Calculated properties

[LDA on r²SCAN+rVV10 geometries] isolated slab with 6 metal-atom layers built from bulk P21/c ZrO2 in the (-111) orientation, 2 Zr of the outermost cation layer replaced by Nd, with 1 O vacancy, per 44 Å² cell, no adsorbates (remark: the same calculation in r2SCAN+rVV10 missed its lab check): Nd segregation energy relative to the central layer of the film, negative for favorable segregation = -1.172 eV per Nd